DFT results

We ran PET-OMAD-S (machine-learned potential) on CuPd5P2As2 (Fmm2) and found that its Voigt–Reuss–Hill shear modulus is 20.56 GPa, its modulus of elasticity (Hill average) is 58.43 GPa, its max. Γ phonon freq. (computed cell) is 385.6 cm-1 and its ΔH_mix relative to Cu3PAs (Pmm2) and Pd3PAs (Pmm2) is 4.173 meV atom⁻¹.